Simulation summary

rutile-type ruthenium dioxide was studied in PBE, where its formation enthalpy equals -1.02 eV per atom. Experiment gives RuO2 (P42/mnm) a formation enthalpy of -305 kJ/mol, or -1.054 eV/atom (tetragonal, 298 K).
Within revPBE, calcite-type nickel carbonate is found to have a formation enthalpy of -0.98 eV per atom. Experimentally, it has a formation enthalpy of -162.7 kcal/mol (298 K).
monoclinic CsBa$_{2}$SnS$_{4}$Cl (P2$_{1}$/c) was studied in rVV10, where its formation enthalpy equals -1.69 eV per atom.
Within r2SCAN0, CsCl-type LaMg is found to have a formation enthalpy of -0.18 eV per atom. Measurements on it find a formation enthalpy of -17.991 kJ/mol, or -0.093232 eV/atom (298 K).
Within PBE, Sr2CaWO6 (P21/c) is found to have a formation enthalpy of -2.81 eV per atom.
Within LDA, alpha-manganese arsenide (P6$_{3}$/mmc) is found to have a formation enthalpy of -0.15 eV per atom. In the lab, it shows a formation enthalpy of -57.7 kJ/mol, or -0.299 eV/atom (NiAs type, 298 K).
Within PBE0, cubic Laves phase cerium dialuminide is found to have a formation enthalpy of -0.63 eV per atom. In the lab, CeAl2 (Fd-3m) shows a formation enthalpy of -42 kcal/mol (298 K).
Within PBE0, RbTiO(AsO4) (Pna21) is found to have a formation enthalpy of -2.25 eV per atom.